DFT results

At the ωB97X-D3(BJ) level, gaseous Co(CH3)(CO)2 shows a dipole moment of 2.02 D.
According to PBE0-D3(BJ), gaseous InMe2(Me-amd) (Me-amd: N,N'-dimethylacetamidinato) has a dipole moment of 2.10 D, a HOMO energy of -5.78 eV, a calculated HOMO-LUMO gap of 5.42 eV, a zero-point energy of 529.2 kJ/mol, a standard entropy at 298 K of 512 J/(mol K) and a harmonic wavenumber of the strongest infrared band of 1607 cm-1.